* SnZnS₂, In_Zn defect in a sheet, 1 in 8: GAM (remark: doubtful) IP 4.84 eV
* TiSnPtS₆ (Cm, monoclinic), two-dimensional structure, 2 layers: HSE06 hybrid DFT (remark: doubtful) IP 6.73 eV
* SrFeO₂Cl (010) (C2/m, monoclinic), 7.8 Å film: r2SCAN meta-GGA (remark: not the ground state) IP 4.43 eV
* Tl2HgBr4 (C2/m), (001) surface, 22.2 Å film: BEEF-vdW IP 6.06 eV